Within transition-state theory on RPBE//r²SCAN+rVV10, the reaction Si-H* + MoO2Cl2 → Si-MoO2Cl* + HCl (ligand exchange on a hydrogen-ended surface) on Si(110), with one H on each top Si atom (1.25 nm² cell) (remark: not checked against measurements) is found to have a log10 of the rate of crossing the barrier in s⁻¹ (from the gas at 1 Torr, per free site, 100 °C) of -33.1, a log10 of the rate of crossing the barrier in s⁻¹ (from the gas at 1 Torr, per free site, 200 °C) of -25.9, a log10 of the rate of crossing the barrier in s⁻¹ (from the gas at 1 Torr, per free site, 300 °C) of -21.2 and a log10 of the rate of crossing the barrier in s⁻¹ (from the gas at 1 Torr, per free site, 400 °C) of -17.8.
The etch step (*O)2SiF(OH) + HF(g) → (*O)SiF2(OH) + *OH (HF breaking the Si-O back bond) on amorphous SiO2 with 4.1 OH per nm² (at a site where one Si atom starts bonded to F at 1.59, O at 1.59, O at 1.61, O at 1.63 Å, 1.45 nm² cell) was studied in transition-state theory on HSE06-D3(BJ)//r²SCAN+rVV10 (remark: r2SCAN+rVV10 missed its lab check on barriers; a higher saddle may lie on the way; one patch of a glass that a learned potential made; one site of one small amorphous model; the reference surface relaxed to a lower form; the surface is metastable, as it has a lower form), where its log10 of the rate of crossing the barrier in s⁻¹ (from the gas at 1 Torr, per free site, 250 °C) equals -2.7, its log10 of the rate of crossing the barrier in s⁻¹ (from the gas at 1 Torr, per free site, 600 °C) equals -0.6, its log10 of the rate constant of crossing the barrier in s⁻¹ (from the adsorbed state, 25 °C) equals -7.2, its log10 of the rate constant of crossing the barrier in s⁻¹ (from the adsorbed state, 250 °C) equals 1.1 and its log10 of the rate constant of crossing the barrier in s⁻¹ (from the adsorbed state, 600 °C) equals 5.5.
The reaction PH3(g) + CH3* → PH2* + CH4(g) (exchange with a surface group; the molecule's H atom bonds to the surface group's C atom, and the rest of the molecule stays on the surface) at a surface Ga atom on otherwise clean GaAs(001)-c(4×4)α (a neighbouring As bears H, the dimer is the middle one of its block, 1.28 nm² cell) was studied in transition-state theory on r²SCAN+rVV10 (remark: not checked against measurements), where its log10 of the rate of crossing the barrier in s⁻¹ (from the gas at 1 Torr, per free site, 400 °C) equals -4.1, its log10 of the rate of crossing the barrier in s⁻¹ (from the gas at 1 Torr, per free site, 550 °C) equals -2.9, its log10 of the rate of crossing the barrier in s⁻¹ (from the gas at 1 Torr, per free site, 700 °C) equals -2.0, its log10 of the rate constant of crossing the barrier in s⁻¹ (from the adsorbed state, 400 °C) equals 1.4, its log10 of the rate constant of crossing the barrier in s⁻¹ (from the adsorbed state, 550 °C) equals 3.4 and its log10 of the rate constant of crossing the barrier in s⁻¹ (from the adsorbed state, 700 °C) equals 4.8.
Within transition-state theory on r²SCAN+rVV10, the etch step (*Ge)2(*SiH)GeH + H2O(g) → (*Ge)(*SiH)GeH(OH) + *GeH (H2O breaking the Ge-Ge back bond) on Si0.5Ge0.5(100)-(2×1) slab with every dimer atom bonded to a single H (periodic surface cell, 1.22 nm² in area) (remark: this method missed its lab check on barriers; one random arrangement of the alloy) is found to have a log10 of the rate of crossing the barrier in s⁻¹ (from the gas at 1 Torr, per free site, 25 °C) of -20.5, a log10 of the rate of crossing the barrier in s⁻¹ (from the gas at 1 Torr, per free site, 250 °C) of -10.7, a log10 of the rate of crossing the barrier in s⁻¹ (from the gas at 1 Torr, per free site, 600 °C) of -5.3, a log10 of the rate constant of crossing the barrier in s⁻¹ (from the adsorbed state, 25 °C) of -14.9 and a log10 of the rate constant of crossing the barrier in s⁻¹ (from the adsorbed state, 250 °C) of -3.8.
The etch step (*N)2SiF2 + H2O(g) → (*N)SiF2(OH) + *NH (H2O breaking the Si-N back bond; once the site has reacted with 1 HF) on a-Si3N4 with 4.3 NH2/nm² and 4.3 NH/nm² (Si site with initial bond lengths Si-F 1.59, 1.60 Å and Si-N 1.72, 1.73 Å, breaking the 1.72 Å bond, 1.16 nm² cell) was studied in transition-state theory on rev-vdW-DF2//r²SCAN+rVV10 (remark: r2SCAN+rVV10 missed its lab check on barriers; its edge-sharing tetrahedra may be unusually reactive; one patch of a glass that a learned potential made; one site of one small amorphous model; the surface is metastable, as it has a lower form), where its log10 of the rate of crossing the barrier in s⁻¹ (from the gas at 1 Torr, per free site, 25 °C) equals -14.5, its log10 of the rate of crossing the barrier in s⁻¹ (from the gas at 1 Torr, per free site, 250 °C) equals -7.5, its log10 of the rate of crossing the barrier in s⁻¹ (from the gas at 1 Torr, per free site, 600 °C) equals -3.6, its log10 of the rate constant of crossing the barrier in s⁻¹ (from the adsorbed state, 25 °C) equals -13.4, its log10 of the rate constant of crossing the barrier in s⁻¹ (from the adsorbed state, 250 °C) equals -2.5 and its log10 of the rate constant of crossing the barrier in s⁻¹ (from the adsorbed state, 600 °C) equals 3.3.
Within transition-state theory on HSE06-D3(BJ)//r²SCAN+rVV10, the reaction SiH4(g) + Cl* → SiH3* + HCl(g) (exchange with a surface group; the two bonds swap partners) at a surface Ge atom on Cl-terminated Ge(111) (slab model with a 1.25 nm² lateral cell) (remark: not checked against measurements) is found to have a log10 of the rate of crossing the barrier in s⁻¹ (from the gas at 1 Torr, per free site, 300 °C) of -17.2, a log10 of the rate of crossing the barrier in s⁻¹ (from the gas at 1 Torr, per free site, 400 °C) of -14.2, a log10 of the rate of crossing the barrier in s⁻¹ (from the gas at 1 Torr, per free site, 500 °C) of -12.0 and a log10 of the rate constant of crossing the barrier in s⁻¹ (from the adsorbed state, 300 °C) of -10.3.
Within transition-state theory on HSE06-D3(BJ)//r²SCAN+rVV10, the reaction SiH3(g) + H* → SiH4(g) (abstraction by a radical) at a surface C atom at a step's edge on H-passivated 4H-SiC(0001) surface with bilayer steps (slab model with a 2.62 nm² lateral cell) (remark: r2SCAN+rVV10 missed its lab check on barriers; a barrierless path may exist) is found to have a log10 of the rate of crossing the barrier in s⁻¹ (from the gas at 1 Torr, per free site, 1100 °C) of 2.8, a log10 of the rate of crossing the barrier in s⁻¹ (from the gas at 1 Torr, per free site, 1350 °C) of 3.1 and a log10 of the rate of crossing the barrier in s⁻¹ (from the gas at 1 Torr, per free site, 1600 °C) of 3.3.